{"compound": "ilmenite-type magnesium metasilicate", "system": "V_Mg defect, growth conditions most conducive to defect formation", "method": "r2SCAN with HSE06 band edges", "formation energy (charge -1, Fermi level at VBM) [eV]": 4.93, "formation energy (charge -2, Fermi level at VBM) [eV]": 7.49}
{"compound": "Ca₄As₃", "space_group": "Pbam", "system": "N_As defect, 8i site at (0.16, 0.18, 0.23), under the growth conditions most favorable for the defect", "method": "r2SCAN+rVV10 with HSE06 band edges", "remark": "further charges may be stable", "formation energy (charge +2, Fermi level at VBM) [eV]": 0.87, "formation energy (charge 0, Fermi level at VBM) [eV]": 1.31, "formation energy (charge -1, Fermi level at VBM) [eV]": 2.36}
{"compound": "YBiO₃", "space_group": "Pnma", "system": "Zr_Y defect, growth conditions most conducive to defect formation", "method": "r2SCAN with HSE06 band edges", "formation energy (charge +1, Fermi level at VBM) [eV]": -1.11, "formation energy (charge 0, Fermi level at VBM) [eV]": 1.79, "formation energy (charge -1, Fermi level at VBM) [eV]": 4.32}
{"compound": "wurtzite GaN", "space_group": "P63mc", "system": "Bi on Ga's site, in the growth that favours it most", "method": "r2SCAN with HSE06 band edges", "remark": "further charges may be stable", "formation energy (charge +2, Fermi level at VBM) [eV]": 1.69, "formation energy (charge +1, Fermi level at VBM) [eV]": 2.91, "formation energy (charge 0, Fermi level at VBM) [eV]": 4.87}
{"compound": "Be₂SnGeAs₄", "space_group": "I-4", "system": "C_As defect, growth conditions most conducive to defect formation", "method": "r2SCAN with HSE06 band edges", "formation energy (charge 0, Fermi level at VBM) [eV]": 2.68, "formation energy (charge -1, Fermi level at VBM) [eV]": 2.71}
{"compound": "molybdenum sulfoselenide", "space_group": "P-3m1", "system": "N_Se defect, growth conditions most conducive to defect formation", "method": "r2SCAN+rVV10 with HSE06 band edges", "formation energy (charge 0, Fermi level at VBM) [eV]": 1.39, "formation energy (charge -1, Fermi level at VBM) [eV]": 1.56}
{"compound": "spinel CdSc₂Se₄", "system": "F_Se defect, growth conditions most conducive to defect formation", "method": "r2SCAN+rVV10 with HSE06 band edges", "formation energy (charge +1, Fermi level at VBM) [eV]": 0.12, "formation energy (charge 0, Fermi level at VBM) [eV]": 1.46}
{"compound": "Mg2GeO4", "space_group": "Pnma", "system": "O vacancy, site 8d at 0.16 0.52 0.27, in the growth that favours it most", "method": "r2SCAN with HSE06 band edges", "remark": "further charges may be stable", "formation energy (charge +2, Fermi level at VBM) [eV]": -3.51, "formation energy (charge +1, Fermi level at VBM) [eV]": -0.95, "formation energy (charge 0, Fermi level at VBM) [eV]": 1.49}
{"compound": "Sr₂VN₃", "space_group": "C2/c", "system": "Tb_Sr defect, Wyckoff position 8f (0.25, 0.11, 0.42), at the chemical potential limit most favorable to the defect", "method": "r2SCAN with HSE06 band edges", "remark": "further charges may be stable", "formation energy (charge +1, Fermi level at VBM) [eV]": -1.77, "formation energy (charge 0, Fermi level at VBM) [eV]": 0.73}
{"compound": "In₂(CN₂)₃", "space_group": "R-3c", "system": "Zr_In defect, in equilibrium with the competing phases the host would decompose into", "method": "r2SCAN with HSE06 band edges", "remark": "further charges may be stable", "formation energy (charge +1, Fermi level at VBM) [eV]": -1.74}
{"compound": "K2NiF4-type calcium orthosilicate", "system": "Fe_Ca defect, growth conditions most conducive to defect formation", "method": "r2SCAN with HSE06 band edges", "formation energy (charge +2, Fermi level at VBM) [eV]": -1.17, "formation energy (charge +1, Fermi level at VBM) [eV]": -0.57, "formation energy (charge 0, Fermi level at VBM) [eV]": 1.83, "formation energy (charge -1, Fermi level at VBM) [eV]": 6.23, "formation energy (charge -2, Fermi level at VBM) [eV]": 11.96, "formation energy (charge -3, Fermi level at VBM) [eV]": 18.67}
{"compound": "Ba2CaTe3", "space_group": "P-3m1", "system": "Li on Ca's site, in the growth that favours it most", "method": "r2SCAN+rVV10 with HSE06 band edges", "remark": "further charges may be stable", "formation energy (charge +1, Fermi level at VBM) [eV]": 1.16, "formation energy (charge 0, Fermi level at VBM) [eV]": 1.14, "formation energy (charge -1, Fermi level at VBM) [eV]": 1.48}